First-principles data

When Al3Ga2InP6 in Cm, monoclinic is calculated with DFT (PBE), the calculated energy gap is 1.5 eV.